Computed values

Compound  Space group  System  Functional  Remark  Result
monoclinic As8Au4BaSr5Zn4  #12  -  HSE06  doubtful: it includes the strain energy of another functional's geometry  Ba3Au2Zn2As4–Sr3Au2Zn2As4 mixing energy (P-3m1 endmembers as reference) 2.846 meV per atom
tetragonal Cu5RuTi6  #99  neutral Ti antisite on the Ru site (TiRu), 48-site supercell, all Δμ = 0 relative to the elemental phases  r2SCAN  -  ΔEf 0.96 eV
cubic AgAuSn  #216  neutral Sn self-interstitial (Sn_i), 24-site supercell, all Δμ = 0 relative to the elemental phases  r2SCAN  -  ΔEf 1.35 eV
SrRuO3  I4/mcm  Ni substituting for Ru, 1 in 8  PBEsol  doubtful  density of states within about 0.4 eV of the Fermi energy 0.578 states/eV per atom; spin polarization near the Fermi level -12.27 %; total spin moment per cell 10.38 μ_B; largest on-site spin moment 1.563 μ_B